Calculated properties

CoFe(001) [P2/c, #13] (thickness t = 8.0 Å) was studied in PBEsol, where its net magnetic moment μ equals 2.2 μB/atom.
Within PBEsol, CrCo2Si [Fm-3m, #225] is found to have a net magnetic moment μ of 1.0 μB/atom.
double perovskite Ba2CaOsO6(110) (thickness t = 9.0 Å) was studied in PBE (remark: doubtful), where its net magnetic moment μ equals 0.2 μB/atom.
Within WC, a (001)-oriented film of NiCu4 (t_film ≈ 11 Å, surface ∥ parent {311}_cubic, outermost Cu → Fe) is found to have a net magnetic moment μ of 0.7 μB/atom.
FeCo3(111) [Pm-3m, #221] (thickness t = 6.0 Å) was studied in vdW-DF-cx, where its net magnetic moment μ equals 1.9 μB/atom.
VHfZrNbO8 [I-4] was studied in LAK, where its net magnetic moment μ equals 0.2 μB/atom.
IrCo2Ni(100) [P21/m, #11] (thickness t = 5.1 Å) was studied in PBE, where its net magnetic moment μ equals 1.3 μB/atom.
Within HSE06, a sheet of CrPtSe4 is found to have a net magnetic moment μ of 0.5 μB/atom.
Within r2SCAN, Sc3Hf2ZrFeTe2 [Amm2] (remark: doubtful) is found to have a net magnetic moment μ of 0.2 μB/atom.
orthorhombic manganese phosphide(001) [Pnma, #62] (thickness t = 11.7 Å) was studied in LDA, where its net magnetic moment μ equals 0.9 μB/atom.
Within r2SCAN, Fe3CoPdNi [Amm2, #38] is found to have a net magnetic moment μ of 1.9 μB/atom.
Within optB88-vdW, karelianite (vanadium sesquioxide) is found to have a net magnetic moment μ of 0.4 μB/atom.
Pd4Co2Si3(010) [Amm2, #38] (thickness t = 20.6 Å) was studied in PBEsol, where its net magnetic moment μ equals 0.1 μB/atom.
TiV3Co8Sn4 [Pm-3m] was studied in WC (remark: doubtful: the smearing may have much effect on the result), where its net magnetic moment μ equals 0.7 μB/atom.
Within rev-vdW-DF2, a freestanding sheet of CoSnCl6 [R3, #146] (thickness of 2 layers) is found to have a net magnetic moment μ of 0.4 μB/atom.
BiVP2Br2 [Pm, #6] was studied in LDA, where its net magnetic moment μ equals 0.0 μB/atom.